Calculated properties

When Zn2Si (Fm-3m) is calculated with HSE12s, the elastic constant C44 is 43.01 GPa, the Voigt-Reuss-Hill Poisson ratio ν_VRH is 0.297, the speed of sound (longitudinal, polycrystalline) is 4.902 km/s, the S-wave velocity of the polycrystalline material is 2.635 km/s and the ΘD (elastic) is 338.3 K.